Calculated properties

PdTe2 in P-3m1 by PBEsol+DMFT -> largest persistent d-electron local moment in the paramagnet 0.030 μ_B, highest instantaneous on-site magnetic moment of the d electrons 0.818 μ_B
LTO La2NiO4, phosphorus dopant on an oxygen site (next to 2 Ni), 12.5% P by PBEsol+DMFT -> largest persistent d-electron local moment in the paramagnet 1.682 μ_B, highest instantaneous on-site magnetic moment of the d electrons 1.806 μ_B
LaFeCN in P4/nmm, (100) surface, 3.6 Å film by PBEsol+DMFT -> largest persistent d-electron local moment in the paramagnet 0.767 μ_B, highest instantaneous on-site magnetic moment of the d electrons 1.908 μ_B
Cu3Nb2O8 in P-1, gold dopant on a copper site (site 1 of 2), 1 in 6 by PBEsol+DMFT (remark: not the ground state) -> largest persistent d-electron local moment in the paramagnet 0.929 μ_B, highest instantaneous on-site magnetic moment of the d electrons 0.981 μ_B
AsFeO4 in P-1 by PBEsol+DMFT -> largest persistent d-electron local moment in the paramagnet 4.705 μ_B, highest instantaneous on-site magnetic moment of the d electrons 4.733 μ_B
CrIr3 in Pmmn by PBEsol+DMFT -> largest persistent d-electron local moment in the paramagnet 0.372 μ_B, highest instantaneous on-site magnetic moment of the d electrons 2.058 μ_B, m*/m_band 1.182
S5Te3V2W2 in P3m1, neutral missing tungsten atom (next to 6 Te), 36-atom cell by PBEsol+DMFT -> largest persistent d-electron local moment in the paramagnet 0.676 μ_B, highest instantaneous on-site magnetic moment of the d electrons 1.940 μ_B
P2Ru2Tb(100) in I4/mmm, 4.0 Å film by PBEsol+DMFT -> largest persistent d-electron local moment in the paramagnet 0.118 μ_B, highest instantaneous on-site magnetic moment of the d electrons 1.457 μ_B, m*/m_band 1.125
Al3CrO8Zn2 in R-3m, lead dopant on a chromium site, 1 in 4 by PBEsol+DMFT -> largest persistent d-electron local moment in the paramagnet 2.946 μ_B, highest instantaneous on-site magnetic moment of the d electrons 3.082 μ_B
Al2FeRh3 in P4/mmm by PBEsol+DMFT -> largest persistent d-electron local moment in the paramagnet 2.960 μ_B, highest instantaneous on-site magnetic moment of the d electrons 3.087 μ_B
Mo2Nb(10-10) in P-3m1, 11.6 Å film by PBEsol+DMFT -> largest persistent d-electron local moment in the paramagnet 0.155 μ_B, highest instantaneous on-site magnetic moment of the d electrons 1.822 μ_B, m*/m_band 1.115
MgMnPtRh, (110) film, about 9 Å thick, with Li for the outermost Mg by PBEsol+DMFT -> largest persistent d-electron local moment in the paramagnet 4.065 μ_B, highest instantaneous on-site magnetic moment of the d electrons 4.150 μ_B